{"formula": "LaHg2", "sg": "P6/mmm", "case": "(11-20) surface, 12.5 Å film", "xc": "rev-vdW-DF2", "E_vac − E_F [eV]": 4.02}
{"formula": "Ga7As5Sb2", "sg": "Cm", "case": "Va_Sb^{0} (site 2 of 2), 42-atom cell, from the pure elements", "xc": "optB88-vdW", "remark": "doubtful: it includes the strain energy of another functional's geometry", "E_form [eV]": 1.63}